First-principles data

Within HSE06+BSE, LuGe2TaO8 (space group I-4) (on the lattice of ScGe2TaO8) (remark: doubtful) is found to have a binding energy of the lowest direct exciton of 0.761 eV, an energy of the lowest bright exciton of 4.524 eV and a refractive index at 589 nm with excitons of 2.177.

tetragonal Y3PdAg2 (space group P4/mmm) was studied in r²SCAN, where its volume equals 23 Å³ per atom.